r²SCAN with independent particles and HSE06's gap run on MgIn₂O₂Cl₄ (space group C2/m), gap: HSE06, wavelength: 589, thickness: 500 finished: electronic permittivity by independent particles = 3.31
r²SCAN+rVV10 with independent particles and HSE06's gap run on cadmium(II) iodate (space group C2/c), gap: HSE06, wavelength: 589, thickness: 500 finished: electronic permittivity by independent particles = 4.52
r²SCAN+rVV10 with independent particles and HSE06's gap run on gallium(III) arsenate (space group P-42₁m), gap: HSE06, wavelength: 589, thickness: 500 finished: electronic permittivity by independent particles = 3.91